At the r2SCAN+rVV10 level, C$_4$H$_6$N$_{11}$NaO$_2$ (C2/c) shows a size of the O NMR quadrupolar coupling C$_Q$ of 8.61 MHz and a highest O NQR frequency of 2.35 MHz.